{"formula": "Mg2PdSn2", "sg": "I41/amd", "case": "(001) surface, 9.8 Å film", "xc": "HSE", "remark": "doubtful", "DOS within ~0.2 eV of E_F [states/eV per atom]": 0.359}
{"formula": "Mo5Ta4Ti", "sg": "P4/mmm", "case": "(110) surface, 9.0 Å film", "xc": "GGA-PBEsol", "DOS within ~0.2 eV of E_F [states/eV per atom]": 0.934}
{"formula": "C3SiTa3Ti", "sg": "Cm", "case": "(010) surface, 4.6 Å film", "xc": "GGA-PBEsol", "DOS within ~0.2 eV of E_F [states/eV per atom]": 0.501}
{"formula": "La2Mg3Sr", "sg": "P4/mmm", "case": "(110) surface, 11.3 Å film", "xc": "MS1", "DOS within ~0.2 eV of E_F [states/eV per atom]": 1.041}
{"formula": "Ir4NiY5", "sg": "P4/mmm", "case": "(110) surface, 7.1 Å film", "xc": "r²SCAN", "DOS within ~0.2 eV of E_F [states/eV per atom]": 0.549}
{"formula": "MnP-type SV", "case": "(010) surface, 4.7 Å film", "xc": "GGA-PBEsol", "DOS within ~0.2 eV of E_F [states/eV per atom]": 0.481, "spin polarization around the Fermi energy [%]": 4.38, "largest single-site spin moment (m_max) [μ_B]": 1.089}
{"formula": "MoNbW4", "sg": "C2/m", "case": "(100) surface, 3.9 Å film", "xc": "HSE", "DOS within ~0.2 eV of E_F [states/eV per atom]": 0.677}
{"formula": "AsC2SiTi4", "sg": "P-6m2", "case": "(11-20) surface, 7.7 Å film", "xc": "DFT-LDA", "DOS within ~0.2 eV of E_F [states/eV per atom]": 0.479}